DFT results

Within rev-vdW-DF2, orthorhombic ZrSnTe₄ (No. 36) is found to have an E_f of -0.54 eV/atom.
Mn_Sn in monoclinic Sc₃SnO (No. 12) (substitution level 1/6) was studied in PBEsol+DMFT, where its maximum long-time d-shell magnetic moment in the paramagnetic phase equals 2.241 μB and its largest unscreened (instantaneous) d-shell local moment equals 2.965 μB.
orthorhombic GaAlBAs₃(100) surface (No. 44) (t_film = 5.6 Å) was studied in r2SCAN+D3(BJ), where its computed band gap Eg equals 0.00 eV.
orthorhombic ZrTi₃Fe₄H₄ (No. 42) was studied in PET-OMat-S (machine-learned potential), where its S-wave velocity of the polycrystalline material equals 3.123 km s⁻¹ and its Debye temperature from elastic constants equals 484.5 K.
Within r2SCAN, tetragonal TiCoNiCu (No. 99) is found to have a magnetic moment of 0.13 μB per atom.
Within WC, neutral V_W in monoclinic WMo₅C₃ (No. 8) (36-atom simulation cell, with respect to the elemental phases) (remark: doubtful: it includes the strain energy of another functional's geometry) is found to have a defect formation enthalpy ΔHf of 2.70 eV.
Within PET-OMAD-S (machine-learned potential), rhombohedral Sn₂Se₃ (No. 167) is found to have a V/N of 27.3 Å³/atom.
Within MS1, Zn_Pt in rhombohedral RhPt₃Al₄ (No. 146) (substitution level 1/12) is found to have an electronic density of states near the Fermi level (within about 0.4 eV) of 0.353 states/eV per atom.
Within vdW-DF-cx, Ta_W in omega-WB₂ (substitution level 1/16) (remark: doubtful: it includes the strain energy of another functional's geometry) is found to have a substitution energy E_sub of -1.16 eV.
Within SevenNet-0 (machine-learned potential), rhombohedral Co₂Se₃ (No. 167) is found to have an E_f of -0.29 eV/atom.
The (101) surface of BaAl2Ge2 (I4/mmm) (12.1 Å film) was studied in LDA, where its computed band gap Eg equals 0.00 eV.
Bi_Se in trigonal MgZn₅S₅Se (No. 156) (substitution level 1/4) was studied in PBEsol+D3(BJ) (remark: doubtful: the moment doesn't fit the electron count, so bands are partly filled on this k-mesh), where its net spin magnetisation per cell equals 0.555 μB and its maximum spin magnetic moment on a single atom equals 0.262 μB.
Within r2SCAN, In_Ga in monoclinic La₆AuGa (No. 12) (substitution level 1/4) (remark: doubtful: the cells may differ in a second way, such as a distortion that only some of them made, so their differences needn't come from the stated change) is found to have a substitution energy E_sub of 0.23 eV.
Within HSE06, neutral V_Pt (next to 8 Al, 5 Pt and 1 Ru) in tetragonal RuRhPt₂Al₄ (No. 99) (32-atom supercell) is found to have an electronic density of states near the Fermi level (within about 0.4 eV) of 0.218 states/eV per atom.
tetragonal Ti₄IrCo (No. 123) was studied in GAM, where its magnetic moment equals 0.07 μB per atom.
Within r2SCAN, Zr_Ti (14-fold site) in hexagonal Ti₆Ga₂C (No. 189) (substitution level 1/18) is found to have a cell length a of 6.989 Å, a lattice constant c of 3.189 Å, a mean dopant–neighbour distance over the 2 closest atoms of 2.404 Å and a change in cell volume per atom of 1.748 %.